| Crystal | System | Functional | Remark | Shortest Hf-O bond distance [Å] | Longest Hf–O bond [Å] | Substrate–adsorbate bond distance d(Hf–N) [Å] |
|---|---|---|---|---|---|---|
| clean monoclinic HfO<sub>2</sub>(-111) surface | surface Hf atom (bonded to 6 O, and to N of the adsorbate; 0.9 Å below the adsorbate-free surface's top heavy atom; one of 3 alike) beside the adsorbed product of the step Sn(NMe2)4 → Sn(NMe2)3* + NMe2*, coverage 0.76 per nm² | r2SCAN+rVV10 | the product may have lower forms | 2.05 | 2.31 | 2.39 |